Simulation summary

At the dielectric-dependent r2SCAN hybrid on r2SCAN geometries level, S_Si at the perfect screw dislocation in cubic Si [Fd3̄m, #227] (Burgers vector 1/2⟨110⟩, line along ⟨110⟩, core structure: glide set, reconstructed with a double period, one defect per 15.4 Å of line) (remark: the same calculation in r2SCAN missed its lab check; the clean core has a lower form, which was corrected for) shows a dislocation binding energy with the Fermi level at the middle of the band gap, positive if attractive, defect charge +1 in the bulk and 0 at the dislocation core of 1.40 eV. According to r2SCAN, Na interstitial at the C-core Lomer dislocation in cubic SiC [F4̄3m, #216] (Burgers vector 1/2⟨110⟩, line along ⟨110⟩, glide plane (001), core structure: 5/7 ring, one defect per 12.3 Å of line) (remark: this method missed its lab check in Si; the crystal between the cell's cores is strongly sheared) has a binding energy to the dislocation (positive = attractive) at a Fermi level 0.34 eV above the VBM of 4.91 eV and a binding energy to the dislocation (positive = attractive) at a Fermi level 1.66 eV above the VBM of 4.91 eV. According to r2SCAN, Zn interstitial at the Ga core of the vacancy-type Frank partial in cubic GaAs [F4̄3m, #216] (1/3⟨111⟩ partial dislocation, line along ⟨110⟩, fault in the (111) plane, core configuration of lowest energy found, periodic images of the defect 16.0 Å apart along the line) (remark: this method missed its lab check in Si) has a dislocation binding energy with the Fermi level at the middle of the band gap, positive if attractive, defect charge +2 in the bulk and 0 at the dislocation core of 1.48 eV, a dislocation binding energy of the defect with charge +2, positive if attractive of 0.75 eV and a dislocation binding energy of the defect with charge 0, positive if attractive of 1.62 eV.